Formula, Symmetry, Case, Theory, Remark, Result, measured
Cu7Ag2, P-31m, -, EAM (force field), -, average volume per atom 13.4 Å^3/atom, -
Zn2CdTe3, Cmc21, -, SevenNet-0+D3(BJ) (machine-learned potential), -, heat of formation -0.38 eV atom⁻¹, -
Mg5Se4Te, I4/m, -, DFT (LDA), doubtful, m_e* 0.26 m_e, -
C10H24P2O4, C2/m, at 2 GPa, DFT (LDA), doubtful, hole effective mass m_h* harmonically averaged over directions 2.289 m_e, -
PtCu6Pb, P-6m2, -, PET-OMat-S (machine-learned potential), -, average volume per atom 14.1 Å^3/atom, -
MoCu2B4, Immm, -, DFT (r2SCAN), -, unit-cell parameter a 3.041 angstrom; unit-cell parameter b 3.202 angstrom; lattice parameter c 12.79 angstrom; crystallographic density D_x 7.102 g/cm³; avg. NN distance r_NN 1.950 angstrom; shortest bond length from Cu to its first coordination sphere 2.156 angstrom, -
ZnTe, P-3m1, -, r2SCAN+D3(BJ), -, calculated lowest direct bandgap 1.257 eV, ZnTe (F-43m): band gap = 2.2 eV (approximate)
Ag2MgS2, P21/c, -, vdW-DF, -, average volume per atom 21.9 Å^3/atom, -